We ran DD-RSH-CAM + a hydrogenic model with r²SCAN's band mass on interstitial B (Bᵢ) in anatase (TiO₂) (remark: a lower state may be missing; this method missed its lab check) and found that its (2+/3+) level relative to the valence band maximum is 4.62 eV, its (2+/3+) level's depth below the conduction band minimum is 0.04 eV, its (+/2+) level relative to the valence band maximum is 4.64 eV, its (+/2+) level's depth below the conduction band minimum is 0.02 eV, its (0/+) level relative to the valence band maximum is 4.66 eV and its donor ionization energy (0/+) is 0.00 eV.
We ran DFT-r2SCAN on interstitial Ti (Tiᵢ) in LiNbO3-type LiTaO₃ (remark: the spin is unsure; a lower state may be missing; the guest may have taken a host atom's site) and found that its N_unpaired (q = +4) is 0.0, its N_unpaired (q = +3) is 1, its N_unpaired (q = +1) is 1, its N_unpaired (q = 0) is 0.0, its μ_Ti in the PAW sphere at defect charge state q = +3 is 0.75 μ_B and its μ_Ti in the PAW sphere at defect charge state q = +1 is 0.72 μ_B.
When hexagonal SiC (4H, P6₃mc) with 3.0×10²¹ Ge atoms/cm³ occupying 6.25% of the C positions (ordered array of neutral impurities on hexagonal (h) sites, 4 nearest-neighbor Si, pure host's r2SCAN lattice, local symmetry 3m, spin-orbit coupling neglected) is calculated with LAK on r²SCAN geometries (remark: not checked against measurements; another form is close in energy, and other methods may prefer it; the valence band edge is ill-defined), the calculated mean energy of the second-lowest impurity band in the gap (above the valence band edge) is 0.82 eV, the calculated bottom of the second-lowest impurity band in the gap (above the valence band edge) is -0.12 eV, the calculated top of the second-lowest impurity band in the gap (above the valence band edge) is 1.56 eV, the filling of the second-lowest impurity band in the gap is 100 %, the share on Ge of the second-lowest impurity band in the gap is 35 % and the share on Ge's neighbors of the second-lowest impurity band in the gap is 28 %.
We ran rev-vdW-DF2 on the surface reaction N(CH₃)₂_ad → CH₃NCH₂_ad + H_ad on Si-precovered, Si-terminated C54-TiSi₂(111) (8.8 Si_ad nm⁻²) (1.36 nm² of surface per periodic cell) (remark: this method missed its lab check on clean surfaces' barriers) and found that its forward activation barrier from the adsorbed reactant is 1.40 eV, its reverse reaction barrier with respect to separately adsorbed products is 1.04 eV and its transition-state destabilization relative to the clean surface, both energies referenced to the gas (positive = less stable) is 0.33 eV.
We ran DFT-HSE06 on a Mg–O defect pair (Mg_Si–O_N) in β-Si₃N₄ (P6₃/m, hexagonal) (energetically preferred configuration in each charge state) (remark: the supercell may bias an open shell's anisotropy; not checked against measurements) and found that its slope of the defect formation energy versus biaxial strain in the (001) plane (tensile positive) for charge state 0 is -224 meV/%, its strain sensitivity of the defect formation energy under [100] uniaxial tensile stress, signed minimum over orientations (q = 0) is -79 meV/% and its strain sensitivity of the defect formation energy under [100] uniaxial tensile stress, signed maximum over orientations (q = 0) is -54 meV/%.
When an m-Hf₀.₅Zr₀.₅O₂ (011) slab in vacuum (P21/c, 8 cation layers) (alternating planes of hafnium and zirconium, uptake of 2 H₂O per 38 Å² cell on each face) is calculated with LDA on r²SCAN+rVV10 geometries (remark: the same calculation in r2SCAN+rVV10 missed its lab check), the surface energy (mean of both faces, relative to the crystal and free H2O at 0 K) is 0.1 J/m^2 and the total-energy change on adsorption per H₂O added to the pristine slab (negative if stabilizing) is -1.971 eV.
We ran r²SCAN ΔSCF on an In atom (neighbours O at 2.08, 2.13, 2.31, 2.40 and 2.61 Å; H at 1.81 Å; nearest metal In at 3.22 Å; 1.81 Å from the defect) at an O vacancy holding one H (charge +1; as H on metal; the missing O was bonded to 3 In; nearest metals In at 1.9 Å, In at 2.3 Å, In at 2.4 Å, In at 3.4 Å and In at 4.0 Å) in In₂O₃ in the amorphous state (remark: not checked against measurements; a learned potential made the glass; without the cell's charged background, about 0.2 eV higher per unit of positive charge) and found that its XPS chemical shift ΔE_b of the In 3d level relative to its mean in the defect-free film is 0.45 eV.
We ran r²SCAN+rVV10 on polar Pca2₁ ZrO₂ with cation-site fractions of 12.5% Y and 12.5% Ta (σ = 0, single SQS configuration, Zr₂₄Y₄Ta₄O₆₄) (remark: not checked against measurements) and found that its cell length a is 5.277 Å, its unit-cell edge b is 5.075 Å and its lattice parameter c is 5.099 Å.
When an O atom (of a hydroxyl; neighbours In at 2.20 Å (which has 5 O), In at 2.25 Å (5 O); H at 0.972 Å; 0.97 Å from the defect) at an O vacancy holding two H (charge +2; as one H on metal and a hydroxyl; the missing O was bonded to 4 In; nearest metals In at 2.1 Å, In at 2.3 Å, In at 2.6 Å, In at 2.6 Å and In at 3.3 Å) in amorphous phase of In-Ga-Zn-O with 4:2:3 cation stoichiometry is calculated with DFT-r2SCAN (remark: such values missed their lab check; a learned potential made the glass), the ¹⁷O NMR quadrupolar coupling parameter C_Q is -5.99 MHz and the η (EFG) is 0.52.
We ran rev-vdW-DF2 on the dissociation of MoO((CH₃)₃CN)* into Mo((CH₃)₃CN)* and O* on the Mo(111) surface (remark: this method puts whole depositions too far uphill) and found that its ΔE_rxn (species adsorbed separately) is 0.66 eV.
We ran DFT-r2SCAN on Ti vacancy hopping in hexagonal Ti₅Si₃ (P6₃/mcm, hexagonal) (self-diffusion, μ limits set by elemental reference phases or by vacancy formation energy reaching zero, no competing compounds included) (remark: this method missed its lab check; diffusion in real samples may be far faster) and found that its activation energy for diffusion including vacancy formation in the titanium-rich limit is 5.73 eV and its activation energy for diffusion including vacancy formation in the silicon-rich limit is 4.43 eV.
We ran DFT-r2SCAN on an O atom (bonded to 1 In, 1 Ga and 1 Zn at 1.85 to 2.07 Å) in low-density a-InGaZnO₄ model with ρ = 5.24 g·cm⁻³ (defect-free quenched configuration #2) (remark: such values missed their lab check; a learned potential made the glass) and found that its ¹⁷O NMR quadrupolar coupling parameter C_Q is 4.40 MHz and its η (EFG) is 0.53.
We ran harmonic transition-state theory on RPBE//rev-vdW-DF2 on the surface reaction Al(CH₃)₂Cl₂_ads → Al(CH₃)₂Cl_ads + Cl_ads on NiAl(110), Al/Ni termination and found that its log10 of the rate constant of the forward reaction in s⁻¹ at 200 °C is 7.6, its log10 of the rate constant of the forward reaction in s⁻¹ at 300 °C is 8.5, its log10 of the rate constant of the forward reaction in s⁻¹ at 400 °C is 9.1 and its log10 of the site-normalized backward rate constant in s⁻¹ at unit coverages, 300 °C is 10.9.
We ran r²SCAN+rVV10 on a short-circuited RuAl/BaTiO₃/RuAl (001) heterostructure with Ru-terminated RuAl and with BaTiO₃ in the tetragonal P4mm phase (16 cation planes thick, ending in TiO2 below and BaO above, CsCl-type RuAl strained to fit the film, abrupt single-domain model, polarized away from the top interface) (remark: the same calculation in HSE06 missed its lab check; the electrode is strained by up to 5.9%; carriers spilled into the film in r2SCAN+rVV10, so barriers and fields reflect a pinned band edge, not the interface) and found that its Φ_n (P pointing away from the interface) is -0.11 eV, its conduction-band offset from the electrode Fermi level (P toward the interface) is -0.04 eV, its hole Schottky barrier height with polarization pointing away from the interface is 2.34 eV and its p-type Schottky barrier with polarisation pointing towards the interface is 2.27 eV.
When the gas-phase dissociative electron attachment e⁻ + AlMe2(NSi2H6) → AlMe2⁻ + NSi2H6 is calculated with ωB97M-V//ωB97X-D3(BJ) (remark: not checked against measurements), the thermochemical threshold E_th(0 K) is 4.11 eV.
When interstitial O (Oᵢ) in Ge-I (energetically preferred configuration in each charge state) is calculated with DFT-HSE06, the relaxation volume ΔV_rel of the 0 charge state is 14.0 Å³, the (dE_f/dε_∥)_min over orientations, (001) biaxial strain, tension positive, q = 0 is -84 meV/%, the maximum dE_f/dε over defect orientations for biaxial tensile strain in the (001) plane, charge state 0 is -79 meV/%, the strain sensitivity of the defect formation energy under [110] uniaxial tensile stress, signed minimum over orientations (q = 0) is -79 meV/% and the strain sensitivity of the defect formation energy under [110] uniaxial tensile stress, signed maximum over orientations (q = 0) is -1 meV/%.
We ran RPBE//rev-vdW-DF2 on the reaction CH2NH2* → CH2NH* + H* on Ru(10-15) (remark: not checked against measurements) and found that its ΔE_rxn (species adsorbed separately) is -0.25 eV.
We ran PBE0-D3(BJ) on r²SCAN+rVV10 geometries on the reaction Al-N + H2 → Al-H + H-N of one molecule with one Al-N bond in AlN in the amorphous state (at one 2.04 Å bond chosen for a low-lying TS, where the attacked Al has 4 N neighbors and the leaving N has 4 Al, at 87°, 114° and 116° to the bond) (remark: not checked against measurements; a learned potential made the glass; the search is unsure in glasses with a metal) and found that its energy of the unreacted molecule adjacent to the bond vs. the isolated molecule and guest-free glass is 0.26 eV.
When the reaction Hf(PEt3)2* + 4 Cl* → Hf vacancy + HfCl4(PEt3)2(g) at a top Hf atom (originally bonded to 4 O and 3 Cl) on Cl-terminated m-HfO₂(1̄11) (9.2 Cl nm⁻²) (simulation cell with a 1.31 nm² cross-section parallel to the surface) is calculated with r²SCAN+rVV10 (remark: not checked against measurements; crowded by its periodic images; includes the strain of a crowded layer; may include a rearrangement of the surface), the desorption energy (E_des) of the etch product is 2.16 eV.
When H interstitial in amorphous In-Ga-Zn-O (In:Ga:Zn = 1:2:1) (171-atom model no. 8) is calculated with DFT-HSE06 (remark: a learned potential made the glass; not checked against measurements; the RPA puts such levels lower in energy), the conduction band minimum minus the (+1/-1) transition level from the lowest formation energy over sites in each charge state (only the hydride included for -1) is -0.47 eV and the depth of the thermodynamic transition level ε(+1/-1) below the CBM, using the most stable site for each charge is -0.15 eV.
When the surface step Si₂H₆* + Cl* ⟶ SiH₃SiH₂* + HCl* on NiSi₂(111) terminated by Si is calculated with harmonic transition-state theory on optB88-vdW//rev-vdW-DF2 (remark: the same calculation in rev-vdW-DF2 missed its lab check on barriers), the base-10 logarithm of the per-site forward rate constant in s⁻¹ at 200 °C and unit coverages is -2.7, the base-10 logarithm of the per-site forward rate constant in s⁻¹ at 300 °C and unit coverages is -0.1, the base-10 logarithm of the per-site forward rate constant in s⁻¹ at 400 °C and unit coverages is 1.8 and the log10 of the site-normalized backward rate constant in s⁻¹ at unit coverages, 300 °C is 5.1.
When a C atom (in C2H5Zn; bonded to 3 H and C) of reacted ZnEt2 (split into C2H5Zn (on Cu) and C2H5 (on Cu)) on adsorbate-free Cu (111) facet (coverage 0.67 × 10¹⁴ cm⁻²) is calculated with RPBE ΔSCF on r²SCAN+rVV10 geometries (remark: its lab check passed, but had no case like this; other products may be lower), the C 1s binding energy (referenced to the Fermi level, calibrated to one measured line) is 284.42 eV.
When the reaction GeH4(g) → GeH3* + H* (dissociative adsorption; GeH3 goes to the Ge atom and H to the Si atom) at the two atoms of one dimer (bare Si and bare Ge) on clean Si₀.₇₅Ge₀.₂₅(001)-(2×1) at the in-plane lattice constant of Si (−1.0% strain) (cell cross-section 2.36 nm² parallel to the surface) is calculated with r²SCAN+rVV10 (remark: this method missed its lab check on barriers; one random arrangement of the alloy; other bonds change too; the product isn't quite the equation's), the reverse barrier is 2.07 eV.
We ran optB88-vdW//rev-vdW-DF2 on layer of O adatoms on the Si-terminated (112) surface of tetragonal WSi₂ (1.24 nm² of surface per periodic cell) (remark: not checked against measurements; the surface itself rearranges; at best metastable in rev-vdW-DF2; may be far too high, as forms that rebuild the surface were set aside) and found that its mean reaction energy per adsorbate for forming the adlayer from O₂(g), at 19.3 nm⁻² is -3.34 eV.